Simulation summary

r2SCAN meta-GGA gives the (010) surface of Cu2SiSe3 [Cc] (11.6 Å film) an IP of 5.29 eV. HISS predicts that a (010)-oriented CaAg₂GeF₈ surface [Cmmm] (film thickness 7.6 Å) has an IP of 8.40 eV. sX-LDA predicts that Ti substituting for Hf in a sheet of HfS₂ (6.25% Ti-doped) has an IP of 6.83 eV. r2SCAN+D4 gives the (010) surface of CdZn3S2Se2 [Cm] (5.9 Å film) an IP of 6.03 eV. HISS+SOC gives a (100)-oriented Na₂UO₄ surface [Pbam] (film thickness 14.2 Å) an IP of 7.22 eV. v2-sregTM gives the (001) surface of CoSeS [P213] (5.6 Å film) an IP of 5.03 eV. r2SCAN+rVV10 gives a freestanding sheet of HfZrPtSe₆ [Cm] (thickness 1 layer) an IP of 5.67 eV. HSE12s gives a (112̄0)-oriented ordered Cd₀.₅Hg₀.₅S surface [P3m1] (film thickness 4.1 Å) an IP of 6.44 eV. HSE06+D3 predicts that a sheet of BaSe2O5 [C2/c] (2 layers) has an IP of 7.09 eV. HISS+SOC predicts that a (112̄0)-oriented RbScTe₂ surface [P6₃/mmc] (film thickness 10.6 Å) has an IP of 4.60 eV. optB88-vdW predicts that the (010) surface of Rb2CuTaSe4 [Fddd] (17.3 Å film) has an IP of 4.46 eV. rVV10 gives a sheet of Re2SSe2Te [P-1] (1 layer) an IP of 5.18 eV. mBEEF predicts that the (110) surface of Cu2O3 [Fdd2] (3.7 Å film) has an IP of 6.85 eV. DFT-LDA gives a (110)-oriented MgSO₄ surface [I4₁/amd] (film thickness 11.6 Å) an IP of 8.30 eV. r2SCAN meta-GGA predicts that a (010)-oriented Na₄TlI₅ surface [Immm] (film thickness 13.2 Å) has an IP of 5.81 eV. rVV10 predicts that a freestanding sheet of Ti₂PdS₆ [P1̄] (thickness 1 layer) has an IP of 5.71 eV. HSE06 hybrid DFT predicts that a (010)-oriented ordered AlAs₀.₅Sb₀.₅ surface [Pmc2₁] (film thickness 21.7 Å) has an IP of 5.21 eV. HISS predicts that a (010)-oriented PbSnSTe surface [Cm] (film thickness 10.7 Å) has an IP of 4.82 eV. DFT (PBEsol) predicts that a (112̄0)-oriented BaRhTeO₆ surface [P312] (film thickness 10.5 Å) has an IP of 5.63 eV. MS-B86bl gives a (001)-oriented K₄InBr₅ surface [I4/m] (film thickness 9.8 Å) an IP of 4.97 eV. DFT (PBEsol) predicts that the (010) surface of K2PbSeTe [P21/m] (11.3 Å film) has an IP of 4.07 eV. DFT-LDA predicts that a (112̄0)-oriented LiLuTe₂ surface [P3̄m1] (film thickness 8.4 Å) has an IP of 5.52 eV. r2SCAN+rVV10 gives the (110) surface of Rb5Cl4I [I4/mmm] (10.1 Å film) an IP of 5.76 eV. HISS gives a (010)-oriented SrCa₅S₆ surface [C2/m] (film thickness 12.1 Å) an IP of 5.40 eV. r2SCAN+D3(BJ) gives a (010)-oriented Ba₂HfOS₃ surface [Immm] (film thickness 12.4 Å) an IP of 4.33 eV. HSE03 predicts that a sheet of MoTlOCl4 has an IP of 7.13 eV. DFT (PBEsol) gives a (100)-oriented CuInS₂ surface [Pnma] (film thickness 19.2 Å) an IP of 5.65 eV. When CuInS2 (I-42d) is measured, the ionisation energy is 5.05 eV. DFT (PBEsol) gives a film, in (0001) orientation, of AcAt₃ (~12 Å thick, outermost At replaced by Cl) an IP of 4.87 eV. DFT-LDA gives a film, in (100) orientation, of Zn₂Ge₃O₈ (thickness ≈ 10 Å, indices referred to the ordered cell) an IP of 7.04 eV. r2SCAN+D3(BJ) gives a freestanding sheet of In₃Ga₃S₂Te₄ [Cm] (2-layer) an IP of 5.52 eV. optB86b-vdW predicts that a (100)-oriented Li₂PbGeSe₄ surface [I4̄2m] (film thickness 6.8 Å) has an IP of 6.15 eV. HSE12s gives a (110)-oriented Cs₂TlMnCl₆ surface [Fm3̄m] (film thickness 7.5 Å) (remark: doubtful: this k-mesh is coarse for a metal) an IP of 7.10 eV.